First-principles data

## KAg3ZrSeS3 (R3m)
r2SCAN meta-GGA results
remark: doubtful: the cell and its end members may not have kept one structure
energy of mixing from KAg3ZrSe4 and KAg3ZrS4 in the P-43m structure: -8.18 meV/atom